* ordered Ge0.5Si0.5O2 (space group Cm, no. 8), (100)-plane biaxial strain: -3%, cell clamped out of plane: rigid-ion Morse (force field) (remark: doubtful: it relaxed to a cell whose proportions differ from the given one's by over 8%) mean in-plane stress, positive in tension -2.671 GPa
* Li2Cs2SiO4 (space group P-1, no. 2), (100)-plane biaxial strain: -3.6%, cell clamped out of plane: DFT-PBE mean in-plane stress, positive in tension -3.936 GPa
* monoclinic HfO2 (space group P21/c, no. 14), under biaxial strain of -1.5% in the (001) plane: DFT-PBE mean in-plane stress, positive in tension -6.272 GPa
* CaCuP (space group P63/mmc), -1% biaxial strain in the (0001) plane: DFT-PBEsol (remark: doubtful) mean in-plane stress, positive in tension -2.107 GPa
* Mg4SnGeSi2O12 (space group P1), +1% biaxial strain in the (100) plane: rigid-ion Morse (force field) (remark: doubtful: it relaxed to a cell whose proportions differ from the given one's by over 8%) mean in-plane stress, positive in tension 0.910 GPa
* CrWO6 (space group P4/mmm, no. 123), under biaxial strain of -1% in the (001) plane: DFT-r2SCAN mean in-plane stress, positive in tension -6.570 GPa
* In2NAs (space group Pmn21, no. 31), under biaxial strain of +1.2% in the (001) plane: DFT-PBE mean in-plane stress, positive in tension 1.378 GPa
* ordered MoSe0.75Te1.25 (space group Pm, no. 6), under biaxial strain of -2% in the (001) plane: rev-vdW-DF2 mean in-plane stress, positive in tension -3.663 GPa
* Co3RuGeSi3 (space group R3, no. 146), under biaxial strain of +0.75% in the (0001) plane: DFT-PBEsol (remark: doubtful) mean in-plane stress, positive in tension 2.701 GPa
* Sn2ScKO6 (space group Pmm2, no. 25), (010)-plane biaxial strain: +1.5%, cell clamped out of plane: DFT-PBE mean in-plane stress, positive in tension 3.148 GPa
* brannerite-type V2ZnO6, under biaxial strain of -2.4% in the (001) plane: DFT-r2SCAN mean in-plane stress, positive in tension -4.845 GPa
* Ge3Si3N8 (space group C2), +2% biaxial strain in the (010) plane, other dimensions held: DFT-PBE mean in-plane stress, positive in tension 9.042 GPa
* In2AlAsSb2 (space group Imm2), -3% biaxial strain in the (001) plane: DFT-PBE mean in-plane stress, positive in tension -2.189 GPa
* GeSi5N8 (space group I-4), -2% biaxial strain in the (110) plane: DFT-r2SCAN mean in-plane stress, positive in tension -12.21 GPa
* TiSiO4 (space group C2), +1.5% biaxial strain in the (001) plane, other dimensions held: DFT-PBEsol mean in-plane stress, positive in tension 3.681 GPa
* GaSc5YN7 (space group Cm, no. 8), (001)-plane biaxial strain: +2.4%, cell clamped out of plane: DFT-PBEsol mean in-plane stress, positive in tension 10.47 GPa
* In (space group I-43d, no. 220), under biaxial strain of -2% in the (001) plane: DFT-PBEsol mean in-plane stress, positive in tension -0.629 GPa
* Li2K4AsP (space group Amm2, no. 38), under biaxial strain of +3% in the (001) plane: DFT-PBE mean in-plane stress, positive in tension 0.863 GPa
* MoTi4N5 (space group R-3m, no. 166), under biaxial strain of -1% in the (0001) plane: DFT-PBE mean in-plane stress, positive in tension -5.237 GPa
* GaCu2ScO4 (space group P-3m1, no. 164), under biaxial strain of +3% in the (0001) plane: DFT-PBE mean in-plane stress, positive in tension 6.100 GPa
* Ge2SiN4 (space group Pm, no. 6), under biaxial strain of +1% in the (001) plane: DFT-PBEsol mean in-plane stress, positive in tension 3.701 GPa
* AlGa2In2Sb5 (space group Imm2, no. 44), under biaxial strain of +1.5% in the (001) plane: DFT-PBE mean in-plane stress, positive in tension 0.920 GPa
* ordered Ge0.625Si0.375 (space group P3m1, no. 156), under biaxial strain of +3% in the (0001) plane: DFT-PBE mean in-plane stress, positive in tension 4.545 GPa
* BaSrZr2O6 (space group Amm2), +1.5% biaxial strain in the (010) plane: DFT-PBE mean in-plane stress, positive in tension 3.849 GPa